[r²SCAN] Sm6TcO12 (space group R-3): total magnetization excluding 4f moments = 1 μB per formula unit, magnetisation excluding the 4f contribution = 0.042 T
[r2SCAN+U] FeHfLi4O6 (space group C2): formation energy per atom = -2.4 eV atom⁻¹
[r²SCAN] Y3PdIn2Al3 (space group P-62m): DOS at EF = 0.28 per eV per atom
[r²SCAN] Al2CoIr (space group Fm-3m): volume = 13 Å³/atom
[r²SCAN] Hf2PtTi (space group P4/mmm): Bader partial charge averaged over Hf sites = 0.81 e, Bader partial charge averaged over Ti sites = 0.44 e, Bader partial charge averaged over Pt sites = -2.05 e
[r2SCAN+rVV10] CsPrSiTe4 (space group P2_1/m): electron effective mass = 0.60 m₀
[r²SCAN] Th3P4-type As4U3: N(EF) including spin-orbit coupling = 0.60 per eV per atom
[HSE] AmLaO7Zr2 (space group Imma): calculated direct band gap = 3.28 eV
[r2SCAN+rVV10] Mn2ScTe6Tl3 (space group C2/m): manganese electric field gradient (Vzz) = 0.32 ×10²¹ V/m², asymmetry parameter η of the Mn EFG tensor = 0.15, Mn NQCC (absolute value) = 2.55 MHz, highest-frequency Mn NQR line = 0.762 MHz, scandium electric field gradient (Vzz) = -0.45 ×10²¹ V/m², asymmetry parameter η of the Sc EFG tensor = 0.56
[HSE] AuBaFS (space group Cmme): calculated direct band gap = 2.37 eV, calculated band gap including spin-orbit coupling = 2.17 eV, calculated minimum direct band gap with spin-orbit coupling = 2.19 eV
[r²SCAN] Y2Ti4Al3N3 (space group C2/c): calculated energy gap = 0.0 eV
[r2SCAN+U] Bi2CrO6Pa (space group P1): volume = 17 Å³/atom